Calculated properties

Sr₆RhGa₂ [P-62m, hexagonal] was studied in r2SCAN, where its interband ε2 (0.5 eV) equals 45, its interband ε2 (0.75 eV) equals 33, its interband ε2 (1 eV) equals 33, its interband ε2 (1.25 eV) equals 22, its interband ε2 (1.5 eV) equals 24 and its interband ε2 (2 eV) equals 11.